Calculated properties

PbSn2O3 (space group P4/nmm) by rev-vdW-DF2 → lattice parameter along the a axis 3.899 Å, unit cell dimension c 14.88 Å, density 7.234 g cm⁻³, average nearest-neighbor distance ⟨d_NN⟩ 2.267 Å, minimum first-shell distance around O 2.257 Å, largest O–ligand distance in the first coordination shell 2.314 Å
magnesium titanate perovskite (space group Pnma, no. 62) by DFT-LDA → relative energy vs. the C2/m polymorph -39.60 meV/atom
Al1 Ga1 P2 (space group P3m1, no. 156) by GFN1-xTB (tight binding) → lowest q = 0 optical phonon frequency ν_opt (minus sign if imaginary) 63.53 cm-1
Hf1 I8 Ti1 (space group P2, no. 3) by PBE+D3(BJ) → minimum first-shell distance around Ti 2.579 Å, largest Ti–ligand distance in the first coordination shell 2.950 Å